Formula, Symmetry, Case, Theory, Remark, Result
Ba1 O6 Pb1 Sr1 Ti1, #25, -, HSE03, -, calculated lowest direct bandgap 2.632 eV
Se2 W1, -, "two-dimensional crystal, isotropic in-plane strain of +3%", DFT (PBE), -, VBM depth below vacuum 5.23 eV
C3 Pb2 Si3 Sn2, #160, -, DFT (r2SCAN), -, mean atomic volume 18.6 Å³ per atom
Br2 N2 Nb1 Sc1, #187, at the lattice parameters of ScNbN2I2, rev-vdW-DF2, -, DOS near EF (about ±0.2 eV) 0.858 states/eV per atom
Ge1 Mn6 Zn1, #123, -, DFT (PBE), not the ground state, mean atomic volume 12.1 Å³ per atom
Ta1 Zn2, #227, -, DFT (PBE), -, cell length a 7.098 Å; mass density 11.58 g/cm³; average nearest-neighbor distance 2.654 Å; minimum distance from Zn to its nearest neighbors 2.510 Å; maximum first-shell Zn–neighbour separation r_max 2.510 Å
H8 Nb1 Sb1, #12, -, DFT-LDA, -, DOS near EF (about ±0.2 eV) 0.203 states/eV per atom
rock-salt YBi, #225, -, LAK, -, DOS near EF (about ±0.2 eV) 0.121 states/eV per atom